Calculated properties

orthorhombic Ba4CaCrSi8B4O28 (Fmm2, #42) / PBE0 / calculated bandgap 5.5 eV
tetragonal Ta4VSi3 (I4/mcm, #140) / DFT-r2SCAN / calculated bandgap 0.0 eV
Sr3Si2 (P43212) / DFT-HSE06 / calculated bandgap 0.8 eV
cubic silver tetracyanoborate (P-43m, #215) / DFT-r2SCAN / calculated bandgap 4.6 eV
orthorhombic ordered Mg0.75Cd0.25Se (Pmn2_1, #31) / DFT-HSE06 / calculated bandgap 3.1 eV
Lu2PdO4 (Cmce) / GW (G0W0@r2SCAN) / calculated bandgap 2.0 eV
tetragonal Zn2GaPN4 (I-4, #82) / DFT-HSE06 / calculated bandgap 3.9 eV
Y2GaTe (P63/mmc) / r2SCAN+rVV10 / calculated bandgap 0.0 eV
monoclinic TlLa7Nb24O72 (Cm, #8) / DFT-HSE06 / calculated bandgap 3.2 eV
tetragonal ordered Mg0.2Hg0.8Se (I-4m2, #119) / HSE06 with spin-orbit coupling / calculated bandgap 0.3 eV
monoclinic Cs4Sb2O5 (Cm, #8) / HSE06+D3 / calculated bandgap 3.8 eV
Cu6GeWS8 (P63mc) / DFT-HSE06 / calculated bandgap 2.1 eV
orthorhombic Lu(SH)S (Cmc2_1, #36) / DFT-HSE06 / calculated bandgap 3.0 eV
Ti3SnO8 (P2/m) / DFT-HSE06 / calculated bandgap 3.4 eV
CaYBiSe4 (P2/m) / HSEsol / calculated bandgap 1.6 eV
orthorhombic PbDy4Te3 (Cmmm, #65) / r2SCAN+rVV10 (remark: 4f levels left out) / calculated bandgap 0.0 eV
MoGa31Sb8As24 (Cm) / r2SCAN+rVV10 / calculated bandgap 0.0 eV
monoclinic CaBiS2I (C2/m, #12) / an optimally tuned hybrid with spin-orbit coupling / calculated bandgap 2.5 eV
monoclinic AgHg2InSe4 (Cm, #8) / DFT-HSE06 / calculated bandgap 0.2 eV
orthorhombic Na2CdTe2 (Ibam, #72) / DD-r2SCANH with spin-orbit coupling / calculated bandgap 2.6 eV
monoclinic indium disilicate (C2/m, #12) / DFT-HSE06 / calculated bandgap 4.7 eV
hexagonal Nb2Co4P3 (P-62m, #189) / DFT-r2SCAN / calculated bandgap 0.0 eV
monoclinic AuB26N27 (Cm, #8) / DFT-HSE06 / calculated bandgap 1.9 eV
tetragonal NaMg30AlO32 (P4/mmm, #123) / DD-RSH-CAM / calculated bandgap 8.5 eV
monoclinic Ba16HfTi7Se32 (Cm, #8) / HSEsol / calculated bandgap 2.7 eV
chalcopyrite silver gallium telluride / an optimally tuned hybrid with spin-orbit coupling / calculated bandgap 1.2 eV; vs experiment: band gap 1.32 eV (chalcopyrite, direct)
Cd3MnTe4 (Pmm2) / r2SCAN+rVV10 / calculated bandgap 1.6 eV
cubic Mg6TiO8 (Fm-3m, #225) / TASK / calculated bandgap 4.6 eV
Sc2Pd3Ag3 (Pmmm) / DFT-r2SCAN / calculated bandgap 0.0 eV
tetragonal ZrOTe (P4/nmm, #129) / DFT-HSE06 / calculated bandgap 1.4 eV
Mg7Al22O40 (Cm) / DFT-HSE06 / calculated bandgap 5.6 eV
rhombohedral CdIBr (R3m, #160) / DFT-HSE06 / calculated bandgap 3.2 eV